{"compound": "Tl2Cu2ZrTe4", "space_group": "C222", "system": "(010) face, slab: large", "method": "r2SCAN+rVV10", "adsorption energy of S by the try's functional [eV]": -0.08}